Calculated properties

PET-OMat-S+D3(BJ) (machine-learned potential) predicts that a Sn dopant on a Ga site (Sn_Ga) in chalcopyrite AgGaSe2 (1 out of 8) has a substitution energy E_sub of 1.1 eV.